First-principles data

copper indium diselenide (space group P3m1) by r²SCAN+rVV10 → bulk modulus 60 GPa; vs experimental value: CuInSe2 (chalcopyrite, I-42d): bulk modulus 48 GPa
Hf6 In2 Pt1 (space group P-62m) by r²SCAN → bulk modulus 125 GPa
Zn2P3Cl (space group C2/c) by HSE → calculated band gap 2.45 eV
SrAg5Sn7 (space group Imm2) by r²SCAN → plasma frequency 4.03 eV, rms Fermi velocity 6.42 ×10⁵ m/s, resistivity times mean free path 21.0 ×10⁻¹⁶ Ω m², lowest plasma frequency 3.94 eV, highest plasma frequency 4.18 eV, resistivity times mean free path along best axis 19.1 ×10⁻¹⁶ Ω m²
LiAgIrF6 (space group C2/c) by r²SCAN shifted to the HSE06 gap → calculated onset above band gap 0.09 eV, onset of direct absorption at 10 per μm 1.78 eV, direct absorption at 589 nm 24 per μm, efficiency of an ideal solar cell 0.5 μm thick by direct absorption 26.4 %
B4 Hf3 Nb3 Ru10 (space group Amm2) by r²SCAN → states at Fermi level with spin-orbit coupling 0.23 per eV per atom, cohesive energy with spin-orbit coupling 6.82 eV/atom
Li3 Pu1 S6 Y2 (space group C2/m) by r²SCAN → sizes of spin moments (with spin-orbit coupling, Pu) 4.53 μB, net spin moment (with spin-orbit coupling) 4.86 μB per formula unit
Ru3 Sc2 Y1 (space group P4/mmm) by r²SCAN → resistivity times mean free path along worst axis 8.67 ×10⁻¹⁶ Ω m²
Ba1 Hg6 K1 (space group P-6m2) by r²SCAN → nearest neighbours (Hg–Hg) 3.22 Å, nearest neighbours (K–Hg) 3.50 Å, nearest neighbours (Ba–Hg) 3.52 Å
Rh3 Si1 Zr2 (space group R-3m) by r²SCAN (remark: metallic, and in good metals electrons carry most of the heat) → bulk over shear modulus 2.32, longitudinal sound speed 5.98 km/s, transverse sound speed 3.13 km/s, mean sound speed 3.50 km/s, Debye temperature 414 K, minimum lattice thermal conductivity 1.1 W/(m K)
Au1 Ga1 Mg2 (space group P2₁/m) by r²SCAN → volume 18.6 Å³/atom
Na2 Ra1 Sn1 (space group Pmmn) by HSE → calculated band gap 0.00 eV
As1 Co2 H1 O6 (space group P1) by r²SCAN+U → hole mass (at 11° from c) 6.1 m_e, hole mass (at 15° from b) 11 m_e, hole mass (at 7° from the normal to the bc plane) 25 m_e
Zr4Ni3Pd (space group Pmm2) by r²SCAN → mean Bader charge (Zr) 1.49 e, mean Bader charge (Ni) -1.44 e, mean Bader charge (Pd) -1.66 e
Ba2 Ge4 Ir4 Mg1 (space group Cmcm), 193Ir Mössbauer resonance by r²SCAN → mean isomer shift against Ir metal -0.25 mm/s
YCoZn4 (space group F-43m) by r²SCAN → mean Bader charge (Y) 1.59 e, mean Bader charge (Co) -0.29 e, mean Bader charge (Zn) -0.32 e
Ag3 Au1 La2 (space group Pmm2) by r²SCAN → interband ε2 (0.5 eV) 52, interband ε2 (0.75 eV) 46, interband ε2 (1 eV) 43, interband ε2 (1.25 eV) 37, interband ε2 (1.5 eV) 18, interband ε2 (2 eV) 7.9
ν-europium borate by r²SCAN → electron mass (along b) 4.8 m_e, electron mass (at 10° from c) 35 m_e
B1 Rb3 S3 (space group P2₁/c) by r²SCAN+rVV10 → energy above hull 0.0 meV/atom, cohesive energy 3.81 eV/atom, density 2.97 g/cm³
Ag1 Ba1 La1 Te3 (space group Cmcm) by r²SCAN+rVV10 → gap slope with pressure -52.4 meV/GPa, calculated gap slope with log volume 1.92 eV, calculated least direct gap slope with log volume 0.79 eV, hydrostatic bulk modulus 36.6 GPa
Cr1 Pt2 Rh5 (space group I4/mmm) by r²SCAN → shear modulus 139 GPa, Young's modulus 352 GPa, Poisson ratio 0.27, density 14.2 g/cm³, hydrostatic bulk modulus 253 GPa, universal anisotropy index 0.34
Cl6 K1 Pb1 Tb1 (space group P-31c) by r²SCAN+rVV10 → volume 31.8 Å³/atom
Bi1 F3 N1 (space group C2/c) by r²SCAN → electron mass (along b) 3.0 m_e, electron mass (at 14° from c) 4.3 m_e, electron mass (at 14° from the normal to the bc plane) 5.3 m_e
Ba2 Mg6 Zn1 (space group C2/m) by r²SCAN → colour CIELAB (L*) 86, colour CIELAB (a*) 0.00, colour CIELAB (b*) 3, colour CIELAB (C*) 3